Simulation summary

According to rev-vdW-DF2, the reaction MoH2* → MoH* + H* on Mo/N-terminated β-Mo2N(001) has a Mo-H bond length in the transition state (breaking bond) of 2.93 angstrom, an imaginary frequency of the transition state (magnitude, rigid slab) of 509 cm⁻¹, a net charge on the adsorbate at the saddle point (Bader partitioning) of -0.57 e and a zero-point energy contribution to the forward activation barrier of -0.09 eV.
According to rev-vdW-DF2, the reaction MoH2(Cp)* → MoH(Cp)* + H* on Mo(110) has a Mo-H bond length in the transition state (breaking bond) of 2.98 angstrom, an imaginary frequency of the transition state (magnitude, rigid slab) of 646 cm⁻¹, a net charge on the adsorbate at the saddle point (Bader partitioning) of -0.65 e and a zero-point energy contribution to the forward activation barrier of -0.05 eV.